Computed values

crystal  space group  system  functional  remark  result
orthorhombic KGa2RuO6  Cmcm  -  r2SCAN+rVV10  -  enthalpy of formation -1.72 eV atom⁻¹
cubic Sr2Mn2OF6  Fd-3m  -  r2SCAN+rVV10  -  highest magnetic moment on any atom 4.24 Bohr magnetons; magnetization 0.00 T; energy gain of the FM state over the most stable alternative spin configuration -18 meV per magnetic atom
monoclinic GdAg12Cd5AlSn5Te12Se12  C2  -  r2SCAN+rVV10  the magnetic order is undecided  net magnetic moment μ 0.15 μ_B/atom
orthorhombic CaCuSbS3  Pmn2_1  -  r2SCAN+rVV10  -  average volume per atom 21.5 Å³/atom
rhombohedral Pb2LuTaO6  R3  -  hybrid DFT (HSE06)  -  calculated band gap 4.02 eV
MgCuGaSn3As6  P-42m  -  r2SCAN+rVV10  -  shear modulus G 31 GPa; Young's modulus E 80 GPa
Hf2TaCl  R-3m  -  r2SCAN+rVV10  -  enthalpy of formation -0.56 eV atom⁻¹
trigonal Zr33PdAu11C30  P-3  -  DFT (r2SCAN)  -  density 8.79 g/cm3; energy relative to the most stable decomposition products 46 meV/atom; atomisation energy per atom 6.96 eV atom⁻¹; density of states at the Fermi energy 0.38 per eV per atom
(110) tetragonal Th4ZrAgIn2 surface  I4/mcm  -  DFT (r2SCAN)  -  E_vac − E_F 3.43 eV
BaY2PdO5  P4/mbm  -  r2SCAN+rVV10  -  incompressibility 151 GPa
Sc5Zr2Ta3Os10  R3m  (01-12) surface  DFT (r2SCAN)  -  specific surface energy 2.91 J/m^2
Li4BaCa2Si2N6  C2/m  -  an estimate of Ce³⁺'s light (r2SCAN+U ΔSCF and a learned potential's force constants)  -  Ce(III) luminescence Stokes shift (est.) 0.30 eV; estimated PL linewidth of each Ce(III) doublet component at T = 300 K 230 meV